Calculated properties

trigonal silver hafnium vanadium oxide (Ag2HfVO5) in P-3 by r2SCAN+U -> volume 15.7 Å³/atom
YCu5S4 in Cc by r2SCAN+rVV10 -> volume 16.7 Å³/atom
tetragonal osmium vanadium oxide (OsVO4) in I4_1md by r2SCAN+U -> volume 10.4 Å³/atom
orthorhombic GeMo2N4 in Aea2 by DFT (r2SCAN) -> volume 11.3 Å³/atom
Bi3NiO6 in P63/mcm by r2SCAN+U+rVV10 -> volume 16.0 Å³/atom
MgIrAs2Se6 in P21/m by r2SCAN+rVV10 -> volume 22.0 Å³/atom
Ti2IrO6 in P21/c by SCAN -> volume 10.5 Å³/atom
monoclinic In4As2Se3 in P2_1 by r2SCAN+rVV10 -> volume 28.7 Å³/atom
TiCr3B8 in R3m, no spin by DFT (r2SCAN) -> volume 7.9 Å³/atom
orthorhombic tantalum rhodium germanide (TaRh3Ge3) in Pnma by DFT (r2SCAN) -> volume 15.6 Å³/atom
NiZrWN4 in P4122 by DFT (r2SCAN) -> volume 11.6 Å³/atom
tetragonal calcium vanadium oxide (CaVO3) in P4mm by hybrid DFT (HSE06) -> volume 12.3 Å³/atom
cubic ThCo2 intermetallic in P4_332 by DFT (r2SCAN) -> volume 18.4 Å³/atom
monoclinic RhSr2Se3F in C2/m by DFT (r2SCAN) -> volume 23.6 Å³/atom
monoclinic Li2NiMnP2O8 in P2_1/m by r2SCAN+U -> volume 10.3 Å³/atom
monoclinic zinc hafnium nitride (ZnHfN) in Pc, nonmagnetic calculation by DFT (r2SCAN) -> volume 12.8 Å³/atom
monoclinic iron vanadium oxide (Fe2VO5) in Cc by r2SCAN+U -> volume 10.3 Å³/atom
tetragonal Ag2LiAsO4 in P-42c by DFT (r2SCAN) -> volume 13.3 Å³/atom
La2AgIn in Fm-3m by DFT (r2SCAN) -> volume 29.8 Å³/atom
triclinic Nb4TiTe2S6 in P-1 by DFT (r2SCAN) -> volume 19.9 Å³/atom
monoclinic GeTaWS7 in P2/m by r2SCAN+rVV10 -> volume 20.7 Å³/atom
orthorhombic barium ruthenium oxide (BaRu2O7) in Ama2 by DFT (r2SCAN) -> volume 13.2 Å³/atom
orthorhombic YMgCo2 intermetallic in Pmma by DFT (PBEsol) -> volume 17.5 Å³/atom
rhombohedral Y10O10Te3SCl2 in R3m by r2SCAN+rVV10 -> volume 18.4 Å³/atom